Calculated properties

At the DFT (PBEsol) level, AuLaO3 (R-3c) shows a lowest optical phonon at the zone centre (negative if imaginary) of -158.9 cm⁻¹. According to DFT (PBEsol), LiNO2 (Imm2) has a lowest optical phonon at the zone centre (negative if imaginary) of 130.5 cm⁻¹.